Simulation summary

r²SCAN gives a Ru interstitial in zircon-type O₄SiZr (remark: the spin is unsure; a lower state may be missing) a number of unpaired electrons in the -2 charge state of 0.0, a m_loc(Ru), q = +5, PAW-sphere projection of 1.83 μ_B, a m_loc(Ru), q = +4, PAW-sphere projection of 1.46 μ_B, a m_loc(Ru), q = +3, PAW-sphere projection of 0.80 μ_B and a m_loc(Ru), q = +1, PAW-sphere projection of 0.82 μ_B.
r²SCAN gives a substitutional Ru impurity at the Mg site in MgO₂Zn (Pmc2₁) (an ordered alloy) (remark: the spin is unsure) a number of unpaired electrons in the +3 charge state of 1, a number of unpaired electrons in the +2 charge state of 0.0, a number of unpaired electrons in the +1 charge state of 5, a number of unpaired electrons in the 0 charge state of 4, a m_loc(Ru), q = +3, PAW-sphere projection of 0.69 μ_B and a m_loc(Ru), q = +1, PAW-sphere projection of 3.69 μ_B.
r²SCAN gives a substitutional Na impurity at the Ge site in zinc blende GeSi (F4̄3m) (remark: the spin is unsure) a number of unpaired electrons in the 0 charge state of 1 and a m_loc(Na), q = 0, PAW-sphere projection of 0.01 μ_B.
r2SCAN+rVV10 gives a substitutional Sb impurity at the Te site in CdMg₃Te₄ (P4̄3m) (an ordered alloy) (remark: the spin is unsure) a number of unpaired electrons in the +3 charge state of 0.0, a number of unpaired electrons in the +2 charge state of 1, a number of unpaired electrons in the 0 charge state of 1, a number of unpaired electrons in the -1 charge state of 0.0, a m_loc(Sb), q = +2, PAW-sphere projection of 0.27 μ_B and a m_loc(Sb), q = 0, PAW-sphere projection of 0.26 μ_B.
r²SCAN predicts that a substitutional Br impurity at the O site in rhombohedral FOY has a number of unpaired electrons in the +1 charge state of 0.0, a number of unpaired electrons in the 0 charge state of 1 and a number of unpaired electrons in the -1 charge state of 0.0.
r²SCAN gives a W interstitial in cubic O₃Sc₂ (remark: the spin is unsure; a lower state may be missing) a number of unpaired electrons in the +6 charge state of 0.0, a number of unpaired electrons in the +5 charge state of 1, a number of unpaired electrons in the +4 charge state of 2, a number of unpaired electrons in the +3 charge state of 3, a number of unpaired electrons in the +1 charge state of 1 and a number of unpaired electrons in the 0 charge state of 0.0.
r2SCAN+rVV10 predicts that a substitutional La impurity at the Al site in Al₄AsSb₃ (P4̄3m) (an ordered alloy) has a number of unpaired electrons in the +1 charge state of 1, a number of unpaired electrons in the 0 charge state of 0.0 and a m_loc(La), q = +1, PAW-sphere projection of 0.06 μ_B.
r2SCAN+rVV10 gives a Fe interstitial in TeZn (remark: a lower state may be missing) a number of unpaired electrons in the +2 charge state of 4, a number of unpaired electrons in the +1 charge state of 3, a m_loc(Fe), q = +2, PAW-sphere projection of 3.37 μ_B and a m_loc(Fe), q = +1, PAW-sphere projection of 2.86 μ_B.
r²SCAN gives a substitutional Ga impurity at the Zr site in antiferroelectric O₃PbZr a number of unpaired electrons in the 0 charge state of 1 and a number of unpaired electrons in the -1 charge state of 0.0.
r²SCAN predicts that a substitutional Pd impurity at the Mg site in MgSe₄Zn₃ (P4̄3m) (an ordered alloy) (remark: the spin is unsure) has a number of unpaired electrons in the 0 charge state of 2, a number of unpaired electrons in the -1 charge state of 1, a m_loc(Pd), q = 0, PAW-sphere projection of 0.93 μ_B and a m_loc(Pd), q = -1, PAW-sphere projection of 0.60 μ_B.
r²SCAN predicts that interstitial Mn in cubic SrTiO3 (Pm-3m) (remark: a lower state may be missing) has a number of unpaired electrons in the +4 charge state of 3, a number of unpaired electrons in the +3 charge state of 4, a number of unpaired electrons in the +2 charge state of 3, a m_loc(Mn), q = +4, PAW-sphere projection of 2.72 μ_B, a m_loc(Mn), q = +3, PAW-sphere projection of 3.46 μ_B and a m_loc(Mn), q = +2, PAW-sphere projection of 2.70 μ_B.
r²SCAN gives Si on P's site in GaAl3P4 (P-43m) (an ordered alloy) (remark: the spin is unsure) a number of unpaired electrons in the +1 charge state of 2, a number of unpaired electrons in the 0 charge state of 1, a number of unpaired electrons in the -1 charge state of 0.0, a m_loc(Si), q = +1, PAW-sphere projection of 0.30 μ_B and a m_loc(Si), q = 0, PAW-sphere projection of 0.16 μ_B.